Pt2PdNi3 (P3m1, no. 156), (11-20)-oriented surface, 5.3 Å film by WC -> calculated band gap 0.0 eV
RhPt3In (Cmcm, no. 63) by HSE12 -> calculated band gap 0.0 eV
Nb5S2 (I4/mmm, no. 139), (110)-oriented surface, 11.8 Å film by hybrid DFT (HSE06) -> calculated band gap 0.0 eV
CaMgP (I4/mmm, no. 139), (100)-oriented surface, 4.1 Å film by r²SCAN+D4 -> calculated band gap 0.6 eV
BaLaSi2 (Cmcm, no. 63), (100)-oriented surface, 6.8 Å film by hybrid DFT (HSE06) -> calculated band gap 0.0 eV
BaPt2Sb2 (C2/m, no. 12), (110)-oriented surface, 14.3 Å film by HSE03 -> calculated band gap 0.0 eV; vs expt.: bulk BaPt2Sb2 (monoclinic variant of CaBe2Ge2 type, C2/m): band gap = 0 eV (a metal, no gap)
TaIrCuNi3 (R3m, no. 160) by hybrid DFT (HSE06) -> calculated band gap 0.0 eV
Ag2CuSbTe4 (I-42m, no. 121) by HISS -> calculated band gap 0.0 eV